Computed values

- BaVTeO6 (P-31c), at 600 K: r²SCAN frequency below which heat is carried (50%) 56 cm-1, frequency below which heat is carried (90%) 223 cm-1
- SrZr3O4F6 (Fm-3m), at 600 K: r²SCAN frequency below which heat is carried (50%) 75 cm-1, frequency below which heat is carried (90%) 272 cm-1
- strontium aluminosilicate (P-3c1), T = 300 K: r²SCAN frequency below which heat is carried (50%) 81 cm-1, frequency below which heat is carried (90%) 305 cm-1
- BaLa2Cr2O7 (I4/mmm), T = 600 K: r2SCAN+U frequency below which heat is carried (50%) 61 cm-1, frequency below which heat is carried (90%) 291 cm-1
- Ga8As7P (F-43m), T = 300 K: r²SCAN frequency below which heat is carried (50%) 50 cm-1, frequency below which heat is carried (90%) 108 cm-1
- LuOBr (P4/nmm), at 300 K: r2SCAN+rVV10 frequency below which heat is carried (50%) 81 cm-1, frequency below which heat is carried (90%) 453 cm-1
- KSmS2 (R-3m), at 600 K: r2SCAN+rVV10 frequency below which heat is carried (50%) 65 cm-1, frequency below which heat is carried (90%) 125 cm-1
- BaLa2ZnO5 (I4/mcm), at 300 K: r²SCAN frequency below which heat is carried (50%) 52 cm-1, frequency below which heat is carried (90%) 223 cm-1
- AgIrTeO6 (P-31c), T = 300 K: r²SCAN frequency below which heat is carried (50%) 53 cm-1, frequency below which heat is carried (90%) 149 cm-1
- gallium(II) sulfide (R-3m), T = 600 K: r2SCAN+rVV10 frequency below which heat is carried (50%) 69 cm-1, frequency below which heat is carried (90%) 138 cm-1
- Ba2SeF2 (I4/mmm), T = 600 K: r2SCAN+rVV10 frequency below which heat is carried (50%) 57 cm-1, frequency below which heat is carried (90%) 225 cm-1
- NiTiTeO6 (P-31c), T = 600 K: r2SCAN+U frequency below which heat is carried (50%) 72 cm-1, frequency below which heat is carried (90%) 254 cm-1